BaBiLa (#139) | DFT-r2SCAN | middle principal plasma frequency normalised by the highest: 1 | solar absorptance of a flat surface: 60 % | visible light transmittance of a film 10 nm thick: 38 % | localized surface plasmon resonance quality factor −ε1/ε2 at 633 nm: 0.00 | spectral reflectance at 633 nm: 33 % | difference in reflectivity between polarization directions at a wavelength of 633 nm: 10 points
V5GaC2 (P63/mmc) | r2SCAN+rVV10 | middle principal plasma frequency normalised by the highest: 1 | solar absorptance of a flat surface: 43 % | visible light transmittance of a film 10 nm thick: 21 % | localized surface plasmon resonance quality factor −ε1/ε2 at 633 nm: 0.00 | spectral reflectance at 633 nm: 55 % | difference in reflectivity between polarization directions at a wavelength of 633 nm: 3 points